DFT results

Bi2SeS2 in R-3m; G₀W₀@HSE06 with spin-orbit coupling; signed inversion gap at the G0W0 level (negative when bands are inverted) 0.71 eV; G0W0 class margin 0.71 eV
Ge5Te6 in R-3m; G₀W₀@HSE06 with spin-orbit coupling; signed inversion gap at the G0W0 level (negative when bands are inverted) -0.38 eV; G0W0 class margin 0.38 eV
rock-salt YAs in Fm-3m; G₀W₀@HSE06 with spin-orbit coupling; signed inversion gap at the G0W0 level (negative when bands are inverted) 0.89 eV; G0W0 class margin 0.89 eV
cubic Hg3BeTe4 in #215; G₀W₀@HSE06 with spin-orbit coupling; signed inversion gap at the G0W0 level (negative when bands are inverted) 0.85 eV; G0W0 class margin 0.85 eV
cubic LaPdBi in #216; G₀W₀@HSE06 with spin-orbit coupling; signed inversion gap at the G0W0 level (negative when bands are inverted) 0.73 eV; G0W0 class margin 0.73 eV
orthorhombic BaPtAs2 in #63; G₀W₀@HSE06 with spin-orbit coupling; signed inversion gap at the G0W0 level (negative when bands are inverted) 0.50 eV; G0W0 class margin 0.50 eV
tetragonal In2GeTe in #122; G₀W₀@HSE06 with spin-orbit coupling; signed inversion gap at the G0W0 level (negative when bands are inverted) 0.49 eV; G0W0 class margin 0.49 eV
trigonal Mg2In2Te5 in #164; G₀W₀@HSE06 with spin-orbit coupling; signed inversion gap at the G0W0 level (negative when bands are inverted) 1.25 eV; G0W0 class margin 1.25 eV